{"compound": "Zr3Ir2PdIn2Al", "space_group": "Amm2", "method": "r²SCAN", "volume-normalised absorption cross-section of a small spherical particle in water over 400–700 nm [μm²/μm³]": 12, "volume-normalised absorption cross-section of a small spherical particle in water over 700–1350 nm [μm²/μm³]": 4.1}
{"compound": "TiV2Re3", "space_group": "P4/mmm", "method": "r²SCAN", "volume-normalised absorption cross-section of a small spherical particle in water over 400–700 nm [μm²/μm³]": 9.7, "volume-normalised absorption cross-section of a small spherical particle in water over 700–1350 nm [μm²/μm³]": 3.9}
{"compound": "Ag4Al5", "space_group": "C2/m", "method": "r²SCAN", "volume-normalised absorption cross-section of a small spherical particle in water over 400–700 nm [μm²/μm³]": 12, "volume-normalised absorption cross-section of a small spherical particle in water over 700–1350 nm [μm²/μm³]": 1.8}
{"compound": "Y3Ag4Sn4", "space_group": "Immm", "method": "r²SCAN", "volume-normalised absorption cross-section of a small spherical particle in water over 400–700 nm [μm²/μm³]": 12, "volume-normalised absorption cross-section of a small spherical particle in water over 700–1350 nm [μm²/μm³]": 5.0}
{"compound": "La4MgAg3", "space_group": "Pmmm", "method": "r²SCAN", "volume-normalised absorption cross-section of a small spherical particle in water over 400–700 nm [μm²/μm³]": 25, "volume-normalised absorption cross-section of a small spherical particle in water over 700–1350 nm [μm²/μm³]": 6.6}
{"compound": "Zr3PdAl3Si2", "space_group": "P-62m", "method": "r²SCAN", "volume-normalised absorption cross-section of a small spherical particle in water over 400–700 nm [μm²/μm³]": 12, "volume-normalised absorption cross-section of a small spherical particle in water over 700–1350 nm [μm²/μm³]": 4.6}
{"compound": "ordered Ba0.75Sr0.25", "space_group": "P4/mmm", "method": "r²SCAN", "volume-normalised absorption cross-section of a small spherical particle in water over 400–700 nm [μm²/μm³]": 55, "volume-normalised absorption cross-section of a small spherical particle in water over 700–1350 nm [μm²/μm³]": 11}
{"compound": "Zr6AuAl", "space_group": "P4/mmm", "method": "r²SCAN", "volume-normalised absorption cross-section of a small spherical particle in water over 400–700 nm [μm²/μm³]": 16, "volume-normalised absorption cross-section of a small spherical particle in water over 700–1350 nm [μm²/μm³]": 3.9}
{"compound": "CaMg4Sn5", "space_group": "P4/mmm", "method": "r²SCAN", "volume-normalised absorption cross-section of a small spherical particle in water over 400–700 nm [μm²/μm³]": 18, "volume-normalised absorption cross-section of a small spherical particle in water over 700–1350 nm [μm²/μm³]": 0.95}
{"compound": "Sr2Ag4BiSb3", "space_group": "P-4m2", "method": "r2SCAN+rVV10", "volume-normalised absorption cross-section of a small spherical particle in water over 400–700 nm [μm²/μm³]": 12, "volume-normalised absorption cross-section of a small spherical particle in water over 700–1350 nm [μm²/μm³]": 11}
{"compound": "Au4Bi3Sb", "space_group": "Pm-3m", "method": "r2SCAN+rVV10", "volume-normalised absorption cross-section of a small spherical particle in water over 400–700 nm [μm²/μm³]": 6.9, "volume-normalised absorption cross-section of a small spherical particle in water over 700–1350 nm [μm²/μm³]": 2.2}
{"compound": "Ca2Zn5Ge", "space_group": "Cmcm", "method": "r²SCAN", "volume-normalised absorption cross-section of a small spherical particle in water over 400–700 nm [μm²/μm³]": 18, "volume-normalised absorption cross-section of a small spherical particle in water over 700–1350 nm [μm²/μm³]": 5.5}
{"compound": "Ca2RhSn6", "space_group": "Amm2", "method": "r²SCAN", "volume-normalised absorption cross-section of a small spherical particle in water over 400–700 nm [μm²/μm³]": 21, "volume-normalised absorption cross-section of a small spherical particle in water over 700–1350 nm [μm²/μm³]": 5.0}
{"compound": "Mg2Rh5InSi2", "space_group": "P4/mbm", "method": "r²SCAN", "volume-normalised absorption cross-section of a small spherical particle in water over 400–700 nm [μm²/μm³]": 21, "volume-normalised absorption cross-section of a small spherical particle in water over 700–1350 nm [μm²/μm³]": 5.5}
{"compound": "Sr2AgGa5", "space_group": "Cmcm", "method": "r²SCAN", "volume-normalised absorption cross-section of a small spherical particle in water over 400–700 nm [μm²/μm³]": 14, "volume-normalised absorption cross-section of a small spherical particle in water over 700–1350 nm [μm²/μm³]": 4.8}
{"compound": "La3Pd2B2N3", "space_group": "I4/mmm", "method": "r²SCAN", "volume-normalised absorption cross-section of a small spherical particle in water over 400–700 nm [μm²/μm³]": 18, "volume-normalised absorption cross-section of a small spherical particle in water over 700–1350 nm [μm²/μm³]": 17}
{"compound": "La2PtAl3", "space_group": "P63/mmc", "method": "r²SCAN", "volume-normalised absorption cross-section of a small spherical particle in water over 400–700 nm [μm²/μm³]": 14, "volume-normalised absorption cross-section of a small spherical particle in water over 700–1350 nm [μm²/μm³]": 5.0}
{"compound": "V3Ru3Pt2", "space_group": "Pmmm", "method": "r²SCAN", "volume-normalised absorption cross-section of a small spherical particle in water over 400–700 nm [μm²/μm³]": 7.0, "volume-normalised absorption cross-section of a small spherical particle in water over 700–1350 nm [μm²/μm³]": 3.0}
{"compound": "Sc2Ir3Si", "space_group": "R-3m", "method": "r²SCAN", "volume-normalised absorption cross-section of a small spherical particle in water over 400–700 nm [μm²/μm³]": 14, "volume-normalised absorption cross-section of a small spherical particle in water over 700–1350 nm [μm²/μm³]": 3.6}
{"compound": "Ba3Ga2Al4", "space_group": "C2/m", "method": "r²SCAN", "volume-normalised absorption cross-section of a small spherical particle in water over 400–700 nm [μm²/μm³]": 15, "volume-normalised absorption cross-section of a small spherical particle in water over 700–1350 nm [μm²/μm³]": 6.8}
{"compound": "Sr3FeGe2O9", "space_group": "P-3m1", "method": "r2SCAN+U", "volume-normalised absorption cross-section of a small spherical particle in water over 400–700 nm [μm²/μm³]": 6.7, "volume-normalised absorption cross-section of a small spherical particle in water over 700–1350 nm [μm²/μm³]": 16}
{"compound": "Y4IrIn3", "space_group": "P4/mmm", "method": "r²SCAN", "volume-normalised absorption cross-section of a small spherical particle in water over 400–700 nm [μm²/μm³]": 17, "volume-normalised absorption cross-section of a small spherical particle in water over 700–1350 nm [μm²/μm³]": 6.4}
{"compound": "Sr2AgGe", "space_group": "Fm-3m", "method": "r²SCAN", "volume-normalised absorption cross-section of a small spherical particle in water over 400–700 nm [μm²/μm³]": 18, "volume-normalised absorption cross-section of a small spherical particle in water over 700–1350 nm [μm²/μm³]": 8.3}
{"compound": "Sc6In2C", "space_group": "Fm-3m", "method": "r²SCAN", "volume-normalised absorption cross-section of a small spherical particle in water over 400–700 nm [μm²/μm³]": 17, "volume-normalised absorption cross-section of a small spherical particle in water over 700–1350 nm [μm²/μm³]": 4.8}
{"compound": "La3Ni7Au2", "space_group": "R-3m", "method": "r²SCAN", "volume-normalised absorption cross-section of a small spherical particle in water over 400–700 nm [μm²/μm³]": 14, "volume-normalised absorption cross-section of a small spherical particle in water over 700–1350 nm [μm²/μm³]": 4.1}
{"compound": "KMo3S3", "space_group": "P6_3/m", "method": "r2SCAN+rVV10", "volume-normalised absorption cross-section of a small spherical particle in water over 400–700 nm [μm²/μm³]": 4.9, "volume-normalised absorption cross-section of a small spherical particle in water over 700–1350 nm [μm²/μm³]": 0.95}
{"compound": "ZrFe2P2", "space_group": "I4/mmm", "method": "r²SCAN", "volume-normalised absorption cross-section of a small spherical particle in water over 400–700 nm [μm²/μm³]": 14, "volume-normalised absorption cross-section of a small spherical particle in water over 700–1350 nm [μm²/μm³]": 6.4}
{"compound": "SrCu4Si2", "space_group": "Cmmm", "method": "r²SCAN", "volume-normalised absorption cross-section of a small spherical particle in water over 400–700 nm [μm²/μm³]": 23, "volume-normalised absorption cross-section of a small spherical particle in water over 700–1350 nm [μm²/μm³]": 8.1}
{"compound": "Y4RhCu2Zn", "space_group": "R-3m", "method": "r²SCAN", "volume-normalised absorption cross-section of a small spherical particle in water over 400–700 nm [μm²/μm³]": 23, "volume-normalised absorption cross-section of a small spherical particle in water over 700–1350 nm [μm²/μm³]": 8.3}
{"compound": "Ba2LaB18", "space_group": "P4/mmm", "method": "r²SCAN", "volume-normalised absorption cross-section of a small spherical particle in water over 400–700 nm [μm²/μm³]": 6.2, "volume-normalised absorption cross-section of a small spherical particle in water over 700–1350 nm [μm²/μm³]": 14}
{"compound": "Ba3YTe4", "space_group": "Cmmm", "method": "r2SCAN+rVV10", "volume-normalised absorption cross-section of a small spherical particle in water over 400–700 nm [μm²/μm³]": 2.5, "volume-normalised absorption cross-section of a small spherical particle in water over 700–1350 nm [μm²/μm³]": 11}
{"compound": "Sr2Ca2Zn3", "space_group": "R-3m", "method": "r²SCAN", "volume-normalised absorption cross-section of a small spherical particle in water over 400–700 nm [μm²/μm³]": 43, "volume-normalised absorption cross-section of a small spherical particle in water over 700–1350 nm [μm²/μm³]": 6.0}